Within MACE-MPA-0 (machine-learned potential), In3B2SbAs4 (#44) is found to have a Debye temperature from elastic constants of 206.7 K.
Within PET-OMat-S (machine-learned potential), Sc2In3Ga2N7 (I4mm) is found to have a cell volume per atom of 12 Å3/atom.
Within HSE06, Li8Cu (I4/mmm) is found to have a DOS within ~0.2 eV of EF of 0.378 states/eV per atom.
Within PET-MAD-S 1.6 (machine-learned potential), Pb3HgS4 (P4/mmm) (remark: without LO-TO splitting) is found to have a top zone-centre optical mode of 250 1/cm.
Hf2Ti2PdCu (#65) (-1.2% biaxial strain in the (001) plane) was studied in CHGNet 0.3.0 (machine-learned potential) (remark: doubtful: it relaxed to a cell whose proportions differ from the given one's by over 8%), where its ΔE vs. the undeformed cell equals 0.989 meV/atom and its ⟨σ∥⟩ (tension positive) equals -0.734 GPa.
Within PBEsol, ZrNi6Zn (#187) is found to have a crystal density of 8.927 g/cm3, a mean nearest-neighbor separation of 2.488 Å, a lattice parameter a of 5.158 Å, a cell parameter along the c axis of 4.107 Å and an average distance from the Zr site to its 12 nearest neighbors of 2.585 Å.
Ni2AuZn (#123) (at 5 GPa) was studied in r2SCAN, where its calculated band gap equals 0.0 eV.
Within HSE06, Bi4As3Se (#6) is found to have a softest optical mode frequency at q = 0 (negative if unstable) of 32.82 1/cm.
Zr3Al4 (Immm) was studied in PET-OMat-S (machine-learned potential), where its cell volume per atom equals 19 Å3/atom.
YTiCl6 (#225) was studied in revTPSS, where its total magnetic moment per atom equals 0.1 μB/atom.
N (C2/c) (at 6 GPa) was studied in rev-vdW-DF2, where its cell volume per atom equals 13 Å3/atom.
Ag2Bi2O2SSe (#99) was studied in revM11, where its calculated band gap equals 5.6 eV.
Within PET-OMAD-S (machine-learned potential), Mo2In2C (P63/mmc) is found to have a K0 of 129 GPa.
Hg3CdS2Se2 (#35) was studied in LAK, where its cell volume per atom equals 29 Å3/atom.
Ni2AgCu3 (P4/mmm) was studied in EAM (force field) (remark: doubtful: it relaxed to a cell whose proportions differ from the given one's by over 8%), where its Voigt–Reuss–Hill shear modulus equals 38.97 GPa, its aggregate Young's modulus Y (VRH) equals 104.9 GPa, its single-crystal elastic constant C11 equals 173.0 GPa, its single-crystal elastic constant C12 equals 55.31 GPa, its single-crystal elastic constant C13 equals 102.9 GPa and its single-crystal elastic constant C33 equals 167.8 GPa.
Within r2SCAN, Hf2MnCo3 (#166) (-0.5% biaxial strain in the (0001) plane) is found to have a total magnetic moment per atom of 0.9 μB/atom.
Within PET-OMat-S (machine-learned potential), MgCuAgI4 (Ama2) is found to have a S-wave velocity of the polycrystalline material of 1.186 km s⁻¹ and a Debye temperature from elastic constants of 119.1 K.
Within PBEsol, Cd3SnSi2O8 (#12) (on the lattice of Mg3SnSi2O8) is found to have an onset energy of strong light absorption (abs. coeff. 10/μm) of 2.028 eV, an optical reflectance for 589 nm light of 26.00 %, a real refractive index (589 nm) of 2.858, an imaginary part of the refractive index at 589 nm of 0.750, a real refractive index (193 nm) of 2.183 and an imaginary part of the refractive index at 193 nm of 0.709.
Within rev-vdW-DF2, Ca2BaI6 (#162) (at 1 GPa) is found to have a cell volume per atom of 41 Å3/atom.
Pb8Si7C (#160) was studied in PET-OMat-S (machine-learned potential), where its K0 equals 44 GPa.
Within r2SCAN, ordered Sn0.125Si0.875C (#160) (+1% biaxial strain in the (0001) plane) is found to have an average electron effective mass of 0.53 m_e.
Experimentally, unstrained FeGe2 (CuAl2 type, I4/mcm) has a = 5.899 Å. Experimentally, unstrained FeGe2 (tetragonal, I4/mcm) has a density of 7.7 g/cm³. Within r2SCAN, iron digermanide (FeGe2) (#140) (+1.5% uniaxial strain along [001]) is found to have a lattice parameter a of 5.908 Å, a cell parameter along the c axis of 4.982 Å, a crystal density of 7.682 g/cm3, a mean nearest-neighbor separation of 2.536 Å, a minimum first-shell coordination distance d_min of Fe of 2.491 Å and a d_max from Fe to its first coordination shell of 2.559 Å.
Within HSEsol, Ta4Co7Ag (#166) (-1% uniaxial strain along [1-100]) is found to have a DOS within ~0.4 eV of EF of 0.549 states/eV per atom, a degree of spin polarisation around EF of 12.81 % and a largest local magnetic moment (spin contribution) of 2.098 μ_B.
Within BEEF-vdW, Mg2ZnHgSe4 (#8) (+2% uniaxial strain along [100], other dimensions held) is found to have a ΔE vs. the undeformed cell of 2.495 meV/atom and a uniaxial tensile stress (negative in compression) of 1.488 GPa.